Formula; System; Theory; Remark; Core-level Zn 2p binding-energy shift (relative to its element's mean in the defect-free film, highest of 7 sites where that is Zn) [eV]; Scatter (1σ) of the core-level Zn 2p binding-energy shift (over 7 sites where that is Zn) [eV]
amorphous gallium zinc oxide with an atomic Ga:Zn ratio of 1:2; nearest metal to an H on metal at an O vacancy holding two H (charge 0); HSE06 ΔSCF on r²SCAN geometries; "not checked against measurements; a learned potential made the glass; some sites include a lasting rearrangement of the glass"; 0.59; 0.40